[DFT-r2SCAN] RbCuH₂ in Immm, orthorhombic: enthalpy of formation = -0.20 eV/atom